Computed values

[PBEsol] InAl3SbAs3 (space group P3m1): CBM effective mass = 0.07 m0
[vdW-DF2] ZnInAlSeTe3 (space group P1): CBM effective mass = 0.11 m0
[r2SCAN] CdMg2SO2 (space group Cm): CBM effective mass = 0.25 m0
[r²SCAN-L] YSc3In2N6 (space group P3m1): CBM effective mass = 0.40 m0
[PBEsol] TlIn3H4Te4 (space group P1): CBM effective mass = 0.36 m0
[HSE06+D3(BJ)] TaNbO2Br4I2 (space group Cm) (remark: doubtful): CBM effective mass = 1.18 m0
[r2SCAN] Sc3Al2AgSe8 (space group R3m): CBM effective mass = 0.26 m0
[HSE06] Cs2ZnF4 (space group I4/mmm): CBM effective mass = 0.45 m0
[PBEsol] ordered Sr3As1.5P0.5 (space group Cm): CBM effective mass = 0.43 m0
[PBEsol] Sr3Y2Ag2O5Se2 (space group I4/mmm): CBM effective mass = 0.25 m0
[PBEsol] LiTaRuSi (space group F-43m): CBM effective mass = 0.34 m0
[AK13] Li4CuNF2 (space group Immm): CBM effective mass = 0.54 m0
[GLLB-SC] Mg2PbZnSe4 (space group I-42m): CBM effective mass = 0.60 m0
[LDA] ZnAl2SeTe3 (space group P1) (remark: doubtful): CBM effective mass = 0.20 m0
[PBEsol] LiAg2SbS4 (space group I-4): CBM effective mass = 0.17 m0
[r²SCAN+D3(BJ)] Cs3AgO2 (space group Ibam): CBM effective mass = 0.70 m0
[SCAN+rVV10] LaY3O4F4 (space group I4mm): CBM effective mass = 1.49 m0
[r²SCAN+D3(BJ)] SrLa2SnO6 (space group R3): CBM effective mass = 0.56 m0
[PBEsol] CsIrS2 (space group R-3m): CBM effective mass = 0.36 m0
[SCAN+rVV10] Cs2ScCl5 (space group P4/mmm) (remark: doubtful): CBM effective mass = 2.56 m0
[LDA] At2I (space group C2): CBM effective mass = 0.77 m0
[PBEsol] Mg2HgZn2Se5 (space group R3m): CBM effective mass = 0.09 m0
[PBEsol] Li2AgSO4F (space group P-42m): CBM effective mass = 0.53 m0
[r²SCAN+rVV10] ZnZrO3 (space group R-3): CBM effective mass = 2.03 m0